## Zr4Pt3NiGe4 (space group R3m, no. 160)
r2SCAN results
remark: without LO-TO splitting
highest Γ-point phonon frequency: 262 cm-1

## NaYW2O8 (space group I-4)
HSE06 results
remark: without LO-TO splitting
highest Γ-point phonon frequency: 947 cm-1

## Ti3VGa2N2 (space group P3m1, no. 156)
PBEsol results
remark: without LO-TO splitting
highest Γ-point phonon frequency: 631 cm-1

## BaPdZn2Si (space group I4mm, no. 107)
r2SCAN results
remark: without LO-TO splitting
highest Γ-point phonon frequency: 268 cm-1